low-density a-InGaZnO4 (ρ = 5.24 g/cm³), O atom (bonded to 2 In and 1 Ga at 1.85 to 2.13 Å) (the lower in coupling of 2 such), defect-free quenched configuration #8; HSE06 on r2SCAN geometries (remark: such values missed their lab check; a learned potential made the glass); ¹⁷O QCC (C_Q): 3.25 MHz